BaSrCa2As2O (space group I4mm), on the lattice of BaSrCa2Sb2O
functional: HSE
calculated lowest direct bandgap: 1.666 eV